First-principles data

CsHfBr3 (space group No. 194), lattice parameters set to CsHfI3 values
functional: DFT-PBEsol
density of states within about 0.2 eV of the Fermi level: 0.632 states/eV per atom

alpha-WC
functional: GW (G0W0 from PBE)
density of states within about 0.2 eV of the Fermi level: 0.118 states/eV per atom

TlMgSbBr6 (space group No. 149), at a pressure of 2 GPa
functional: hybrid DFT (HSE06)
volume: 32.2 Å³ per atom

Na5HF4 (space group C2/m), +0.5% biaxial strain in the (010) plane
functional: DFT (r2SCAN)
volume: 12.3 Å³ per atom

TaW2Cu (space group Fm-3m)
functional: BEEF-vdW
volume: 15.9 Å³ per atom

Sc3As2S (space group No. 164)
functional: DFT (r2SCAN)
elastic constant C33: 161.6 GPa
elastic constant C44: 77.49 GPa
Poisson's ratio (Hill average): 0.219
longitudinal speed of sound in a polycrystal: 6.359 km/s
transverse speed of sound in a polycrystal: 3.814 km/s
elastic Debye temperature: 465.3 K

Cr2VNb2N5 (space group P-1), C2/m order
functional: HISS
calculated band gap: 0.00 eV

C4H5F2NO2 (space group No. 14), at a pressure of 1.5 GPa
functional: HSE06+D3(BJ)
calculated band gap: 7.23 eV

TaNiTe5 (space group No. 63)
functional: BEEF-vdW
calculated band gap: 0.00 eV

Ba6InAu (space group No. 139)
functional: PET-MAD-S 1.6 (machine-learned potential)
bulk modulus: 12 GPa

LiAlO2 (space group No. 194)
functional: hybrid DFT (HSE06)
lattice constant a: 2.862 Å
lattice constant c: 10.90 Å
density: 2.831 g/cm³
mean distance to the nearest neighbour: 1.791 Å
shortest distance from O to its first shell of neighbours: 1.747 Å
longest distance from O to its first shell of neighbours: 1.920 Å
experiment: LiAlO2 (γ, P41212): density = 2.55 g/cm³

MoSe2 (space group No. 11)
functional: DFT (LDA)
remark: doubtful
density of states within about 0.2 eV of the Fermi level: 0.233 states/eV per atom

VW2 (space group No. 11)
functional: DFT (r2SCAN)
refractive index at 193 nm: 1.240

C4H10Cl2N10Zn (space group No. 15), at a pressure of 16 GPa
functional: HISS
calculated smallest direct gap: 6.177 eV

Ni2MoGe2Si4 (space group No. 21)
functional: DFT (LDA)
calculated band gap: 0.00 eV

PrNiSi (space group No. 109)
functional: SevenNet-0 (machine-learned potential)
volume: 19.8 Å³ per atom

LaPt (space group No. 194)
functional: DFT-PBEsol
volume: 25.6 Å³ per atom

MnGe2 (space group I4/mcm)
functional: rVV10
net magnetic moment: 0.52 μB per atom

ordered Ba0.5Ca0.5TiO3 (space group No. 123)
functional: DFT (r2SCAN)
volume: 12.1 Å³ per atom

PbCdSTe (space group No. 160), (0001) plane strained biaxially by +3%
functional: MACE-MPA-0 (machine-learned potential)
energy relative to the unstrained cell: 9.805 meV/atom
mean in-plane stress, positive in tension: 1.836 GPa

C16H11IO (space group P1), at 1 GPa
functional: PET-OMAD-S+D3(BJ) (machine-learned potential)
volume: 9.4 Å³ per atom

Zr3Ru2Pt (space group No. 123), (001) plane strained biaxially by +2%
functional: DFT (r2SCAN)
volume: 18.0 Å³ per atom

Ba3Mg3In2Ga (space group No. 189), (11-20) plane strained biaxially by +2%
functional: HSE03
calculated band gap: 0.00 eV

LaYSn2Sb2O12 (space group P31m), +2.25% biaxial strain in the (0001) plane
functional: r²SCAN0
calculated band gap: 4.22 eV

Pt5PbGe (space group No. 123)
functional: DFT (LDA)
lowest optical phonon at the zone centre (negative if imaginary): 67.06 cm⁻¹

Pt2Cu3 (space group No. 139)
functional: EAM (force field)
remark: doubtful: it relaxed to a cell whose proportions differ from the given one's by over 8%
shear modulus (Hill average): 49.08 GPa
Young's modulus (Hill average): 134.2 GPa
elastic constant C11: 246.9 GPa
elastic constant C12: 112.8 GPa
elastic constant C13: 150.7 GPa
elastic constant C33: 190.3 GPa

V6WFe (space group No. 38), (001) plane strained biaxially by +1%
functional: hybrid DFT (HSE06)
volume: 13.1 Å³ per atom

Nb4Ru5Ag (space group No. 12)
functional: hybrid DFT (HSE06)
remark: doubtful: it includes the strain energy of another functional's geometry
formation energy: -0.24 eV per atom

CrSCl (space group No. 59), (001) plane strained biaxially by +1%
functional: r²SCAN+rVV10
hole mass (harmonic mean over directions): 0.859 m_e
largest spin moment on one atom: 3.050 μB
energy relative to the unstrained cell: 1.833 meV/atom
mean in-plane stress, positive in tension: 1.566 GPa

PtAg2CuSn2 (space group No. 71)
functional: DFT-PBEsol
volume: 18.3 Å³ per atom

Ag2Sn2SiGeSe8 (space group C2), -3% biaxial strain in the (010) plane, other dimensions held
functional: DFT (r2SCAN)
mean distance to the nearest neighbour: 2.413 Å
shortest distance from Ge to its first shell of neighbours: 2.361 Å
longest distance from Ge to its first shell of neighbours: 2.368 Å

Pb3Ge2Sn (space group No. 119)
functional: OFR2
formation energy: 0.20 eV per atom